Simulation summary

According to vdW-DF-cx, the (110) face of Sc2HfIr3 (P4/mmm, no. 123) (6.6 Å slab) (remark: doubtful: it includes the strain energy of another functional's geometry) has a surface energy of 2.37 J/m².
At the PET-MAD-S 1.6 (machine-learned potential) level, the (010) face of aluminum antimonide (Cm, no. 8) (6.4 Å slab) shows a surface energy of 0.27 J/m².